PET-OMAD-S+D3(BJ) (machine-learned potential) gives Ti2N2BrI (space group Pmm2) (remark: without LO-TO splitting) a highest phonon wavenumber at q = 0 (without LO–TO splitting) of 631 cm⁻¹.

MACE-MPA-0 (machine-learned potential) gives trigonal InAl₅AsSb₅ (space group P3m1, trigonal) (remark: without LO-TO splitting) a highest phonon wavenumber at q = 0 (without LO–TO splitting) of 314 cm⁻¹.

EAM (force field) gives tetragonal TiPt₂Al (space group P4/mmm, tetragonal) (remark: doubtful: it relaxed to a cell whose proportions differ from the given one's by over 8%; without LO-TO splitting) a highest phonon wavenumber at q = 0 (without LO–TO splitting) of 276 cm⁻¹.

HSE06 predicts that tetragonal NaTaF₆ (space group P4₂/mcm, tetragonal) (remark: without LO-TO splitting) has a highest phonon wavenumber at q = 0 (without LO–TO splitting) of 696 cm⁻¹.

r²SCAN gives Hg2PoTe (space group P4/mmm) (+3% uniaxial strain along [110], other dimensions held) (remark: without LO-TO splitting) a highest phonon wavenumber at q = 0 (without LO–TO splitting) of 108 cm⁻¹.

rVV10 gives triclinic C₁₆H₄Br₄N₄ (space group P-1, triclinic) (remark: without LO-TO splitting) a highest phonon wavenumber at q = 0 (without LO–TO splitting) of 3108 cm⁻¹.

SevenNet-0 (machine-learned potential) gives Au3POSe3 (space group Cm) (remark: without LO-TO splitting) a highest phonon wavenumber at q = 0 (without LO–TO splitting) of 1118 cm⁻¹.

PBEsol gives tetragonal Ca₂VInAl₂S₈ (space group P-42m, tetragonal) (remark: without LO-TO splitting) a highest phonon wavenumber at q = 0 (without LO–TO splitting) of 471 cm⁻¹.

PET-OMAD-S (machine-learned potential) gives tetragonal Zn₆LaSc (space group P4/mmm, tetragonal) (remark: without LO-TO splitting) a highest phonon wavenumber at q = 0 (without LO–TO splitting) of 239 cm⁻¹.

SevenNet-l3i5 (machine-learned potential) gives rhombohedral Co₄Ag₃ (space group R-3m, rhombohedral) (remark: without LO-TO splitting) a highest phonon wavenumber at q = 0 (without LO–TO splitting) of 313 cm⁻¹.

PET-MAD-S 1.6+D3(BJ) (machine-learned potential) predicts that C2H6Cl2SO (space group P21) (at 6 GPa) (remark: without LO-TO splitting) has a highest phonon wavenumber at q = 0 (without LO–TO splitting) of 3263 cm⁻¹.

HSE06 predicts that orthorhombic Mn₂Pt₃Au₃ (space group Pmmm, orthorhombic) (remark: without LO-TO splitting) has a highest phonon wavenumber at q = 0 (without LO–TO splitting) of 190 cm⁻¹.

PET-OMat-S (machine-learned potential) gives orthorhombic Zr₄TiRuN₆ (space group Amm2, orthorhombic) (remark: without LO-TO splitting) a highest phonon wavenumber at q = 0 (without LO–TO splitting) of 681 cm⁻¹.

PET-OMat-S+D3(BJ) (machine-learned potential) predicts that monoclinic SnZrBr₆ (space group C2/m, monoclinic) (remark: without LO-TO splitting) has a highest phonon wavenumber at q = 0 (without LO–TO splitting) of 215 cm⁻¹.

PET-OMat-S (machine-learned potential) predicts that trigonal MoPt₃Si₅ (space group P3m1, trigonal) (remark: without LO-TO splitting) has a highest phonon wavenumber at q = 0 (without LO–TO splitting) of 364 cm⁻¹.

rVV10 gives RuPtCuAl (space group F-43m) (remark: without LO-TO splitting) a highest phonon wavenumber at q = 0 (without LO–TO splitting) of 233 cm⁻¹.

PET-OMat-S+D3(BJ) (machine-learned potential) predicts that orthorhombic ordered ZrI₂.₅Cl₀.₅ (space group Amm2, orthorhombic) (remark: without LO-TO splitting) has a highest phonon wavenumber at q = 0 (without LO–TO splitting) of 281 cm⁻¹.

PET-OMat-S (machine-learned potential) gives rhombohedral ZnSn₄Se₅ (space group R-3m, rhombohedral) (remark: without LO-TO splitting) a highest phonon wavenumber at q = 0 (without LO–TO splitting) of 159 cm⁻¹.

HSE06 gives Ti2Cu2GeSiSb2 (space group P-4m2) (remark: without LO-TO splitting) a highest phonon wavenumber at q = 0 (without LO–TO splitting) of 309 cm⁻¹.

MACE-MPA-0 (machine-learned potential) gives orthorhombic Au₂GeO₃ (space group Imm2, orthorhombic) (remark: without LO-TO splitting) a highest phonon wavenumber at q = 0 (without LO–TO splitting) of 644 cm⁻¹.

PBEsol predicts that monoclinic ordered Sn₁.₅SiGe₀.₅N₄ (space group Cm, monoclinic) (at p = 10 GPa) (remark: without LO-TO splitting) has a highest phonon wavenumber at q = 0 (without LO–TO splitting) of 914 cm⁻¹.

PBEsol predicts that LaNi2N4 (space group I41/a) (remark: without LO-TO splitting) has a highest phonon wavenumber at q = 0 (without LO–TO splitting) of 679 cm⁻¹.

PET-OMat-S (machine-learned potential) gives Pb4Sn3S7 (space group Imm2) (remark: without LO-TO splitting) a highest phonon wavenumber at q = 0 (without LO–TO splitting) of 222 cm⁻¹.

MACE-MPA-0 (machine-learned potential) gives orthorhombic FeRu₃ (space group Pmm2, orthorhombic) (remark: without LO-TO splitting) a highest phonon wavenumber at q = 0 (without LO–TO splitting) of 189 cm⁻¹.